First-principles data

Cl-covered Ge(100) at 3.1 Cl atoms/nm², starting from the clean p(2×2) buckled-dimer surface, reaction 1/2 Cl2(g) → Cl(surface), surface unit cell of 1.28 nm²; RPBE//r2SCAN+rVV10 (remark: r2SCAN+rVV10 missed its lab check on metals); integral reaction energy at this coverage, averaged from zero coverage: -1.80 eV; mean ΔE_rxn from 1.6 nm⁻² up to this coverage: -1.78 eV